Task: estimate the r2SCAN+D4 result for silver at the zinc position (Ag_Zn) in Mg2Cd2ZnS5 [Cm, No. 8] (1 out of 5).
Answer: total magnetic moment per cell 1 μ_B and maximum local spin moment 0.225 μ_B

Q: What does PBEsol give for the neutral ruthenium self-interstitial (Ru_i) in Ba2RuN2 [I4/mmm, No. 139] (25-atom host supercell) (remark: doubtful: the moment doesn't fit the electron count, so bands are partly filled on this k-mesh)?
A: The total magnetic moment per cell is 1.135 μ_B and the maximum local spin moment is 0.235 μ_B.

Task: estimate the TASK result for a neutral Al vacancy in GaAlS3 [Cmc21] (30-atom cell).
Answer: total magnetic moment per cell 2.929 μ_B and maximum local spin moment 0.387 μ_B

Task: estimate the LDA result for a neutral vacancy on the indium sublattice (V_In) in Sc3In2AlN6 [P2/m, No. 10] (24-atom host supercell) (remark: doubtful).
Answer: total magnetic moment per cell 0.008 μ_B and maximum local spin moment 0.003 μ_B

Q: What does HSE06 give for iodine at the selenium position (I_Se) in kesterite-type CZTSe (1 out of 20) (remark: doubtful)?
A: The total magnetic moment per cell is 0.250 μ_B and the maximum local spin moment is 0.056 μ_B.

Q: What does r2SCAN+rVV10 give for a neutral vacancy on the oxygen sublattice (V_O) (site 1 of 2) in Tl2Cr2PbO8 [R-3m, No. 166] (26-atom host supercell)?
A: The total magnetic moment per cell is 2 μ_B and the maximum local spin moment is 1.572 μ_B.

Q: What does rVV10 give for mercury at the silver position (Hg_Ag) in AgNCO [P2_1/m, No. 11] (1 out of 8)?
A: The total magnetic moment per cell is 1 μ_B and the maximum local spin moment is 0.252 μ_B.

Q: What does SCAN give for oxygen at the fluorine position (O_F) in potassium tetrafluoroargentate(III) [I4/mcm, No. 140] (O doping level: 12.5%)?
A: The total magnetic moment per cell is 1 μ_B and the maximum local spin moment is 0.795 μ_B.

Q: What does TASK give for iodine at the selenium position (I_Se) (site 4 of 5) in Hf4ZrS5Se5 [P3m1, No. 156] (1 out of 15) (remark: doubtful: the moment doesn't fit the electron count, so bands are partly filled on this k-mesh)?
A: The total magnetic moment per cell is 0.768 μ_B and the maximum local spin moment is 0.155 μ_B.

Task: estimate the r²SCAN result for a neutral vacancy on the hydrogen sublattice (V_H) (6-fold site) in Rb3PtH5 [P4/mbm, No. 127] (36-atom host supercell).
Answer: total magnetic moment per cell 1 μ_B and maximum local spin moment 0.021 μ_B

Task: estimate the r²SCAN result for vanadium at the tin position in a sheet of HfSnPtSe6 (1 out of 4).
Answer: total magnetic moment per cell 1 μ_B and maximum local spin moment 1.265 μ_B

Q: What does HSE06 give for silicon at the carbon position (Si_C) (site 5 of 6) in Cr3Ta2NbC6 [P3m1, No. 156] (1 out of 24)?
A: The total magnetic moment per cell is 22.76 μ_B and the maximum local spin moment is 2.322 μ_B.

Q: What does LDA give for P substituting for S (site 6 of 8) in TiSn3S8 [P3m1] (1 in 24) (remark: doubtful: the moment doesn't fit the electron count, so bands are partly filled on this k-mesh)?
A: The total magnetic moment per cell is 0.729 μ_B and the maximum local spin moment is 0.240 μ_B.

Q: What does r2SCAN+rVV10 give for Te substituting for I (site 2 of 5) in Y6NiI10 [P-1] (5% Te)?
A: The total magnetic moment per cell is 1 μ_B and the maximum local spin moment is 0.070 μ_B.

Task: estimate the AM05 result for iron at the manganese position (Fe_Mn) in TiMnO4 [I-4m2, No. 119] (1 out of 5).
Answer: total magnetic moment per cell 15.92 μ_B and maximum local spin moment 3.037 μ_B

Q: What does BLYP give for a neutral vacancy on the lithium sublattice (V_Li) in LiF2H [P6_3/mmc, No. 194] (32-atom host supercell)?
A: The total magnetic moment per cell is 1 μ_B and the maximum local spin moment is 0.086 μ_B.

Task: estimate the r²SCAN result for bismuth at the sulfur position (Bi_S) in Mg2AgInS4 [I-42m, No. 121] (Bi doping level: 5%).
Answer: total magnetic moment per cell 1 μ_B and maximum local spin moment 0.308 μ_B

Task: estimate the r2SCAN+D3(BJ)-ATM result for phosphorus at the sulfur position (P_S) (site 1 of 2) in Ag2HgSnS3Se [Cm, No. 8] (1 out of 12).
Answer: total magnetic moment per cell 0.990 μ_B and maximum local spin moment 0.288 μ_B

Task: estimate the PBEsol+SOC result for a neutral vacancy on the uranium sublattice (V_U) in Li3UO4 [I4/mmm, No. 139] (40-atom host supercell).
Answer: total magnetic moment per cell 0.987 μ_B, maximum local spin moment 0.324 μ_B and largest single-atom μ_orb (magnitude) 0.002 μ_B

Task: estimate the PBEsol result for a neutral K vacancy (site 2 of 2) in K4Cu2AsSb [Amm2] (32-atom cell) (remark: doubtful).
Answer: total magnetic moment per cell 0.341 μ_B and maximum local spin moment 0.019 μ_B

Task: estimate the r²SCAN result for copper at the titanium position (Cu_Ti) in layered perovskite strontium orthotitanate (1 out of 5).
Answer: total magnetic moment per cell 1 μ_B and maximum local spin moment 0.372 μ_B

Task: estimate the vdW-DF-cx result for phosphorus at the molybdenum position (P_Mo) in molybdenum trioxide-II [P2_1/m, No. 11] (P doping level: 12.5%).
Answer: total magnetic moment per cell 1 μ_B and maximum local spin moment 0.588 μ_B

Task: estimate the PBEsol result for Fe substituting for Co in Hf3RhCo2 [P4/mmm] (1 in 8) (remark: doubtful).
Answer: total magnetic moment per cell 4.245 μ_B and maximum local spin moment 0.882 μ_B

Task: estimate the r²SCAN result for lithium at the cadmium position (Li_Cd) in Cs3CdCl5 [I4/mcm, No. 140] (1 out of 4).
Answer: total magnetic moment per cell 1 μ_B and maximum local spin moment 0.145 μ_B

Q: What does r²SCAN give for a neutral vacancy on the manganese sublattice (V_Mn) in MnCo3 [P-6m2, No. 187] (36-atom host supercell) (remark: doubtful)?
A: The total magnetic moment per cell is 76.44 μ_B.

Q: What does PBEsol give for nickel at the cobalt position (Ni_Co) (3-fold site) in Rb5Co2O4 [P-1, No. 2] (1 out of 8)?
A: The total magnetic moment per cell is 19 μ_B and the maximum local spin moment is 2.181 μ_B.

Task: estimate the PBEsol result for strontium at the potassium position (Sr_K) in KAgCl3 [C2/c, No. 15] (1 out of 6) (remark: doubtful).
Answer: total magnetic moment per cell 0.080 μ_B and maximum local spin moment 0.072 μ_B

Q: What does r²SCAN give for cadmium at the lithium position (Cd_Li) in LiHFeAsO5 [P-1, No. 2] (1 out of 4) (remark: not the ground state)?
A: The total magnetic moment per cell is 19 μ_B and the maximum local spin moment is 4.008 μ_B.

Q: What does BEEF-vdW give for the neutral cesium self-interstitial (Cs_i) in CsMnO6At [P312, No. 149] (27-atom host supercell)?
A: The total magnetic moment per cell is 8 μ_B and the maximum local spin moment is 2.502 μ_B.

Task: estimate the PBEsol result for sodium at the niobium position (Na_Nb) in lithium niobite [P6_3/mmc, No. 194] (1 out of 8) (remark: doubtful: the moment doesn't fit the electron count, so bands are partly filled on this k-mesh).
Answer: total magnetic moment per cell 1.875 μ_B and maximum local spin moment 0.278 μ_B

Q: What does PBEsol give for cobalt at the tungsten position (Co_W) in tungsten trioxide [P-42_1m, No. 113] (1 out of 8) (remark: doubtful: the moment doesn't fit the electron count, so bands are partly filled on this k-mesh)?
A: The total magnetic moment per cell is 2.794 μ_B and the maximum local spin moment is 0.843 μ_B.

Task: estimate the r2SCAN+D3(BJ)-ATM result for scandium at the vanadium position (Sc_V) in trirutile Ta2VO6 (1 out of 4) (remark: not the ground state; doubtful: the moment doesn't fit the electron count, so bands are partly filled on this k-mesh).
Answer: total magnetic moment per cell 8.812 μ_B and maximum local spin moment 2.226 μ_B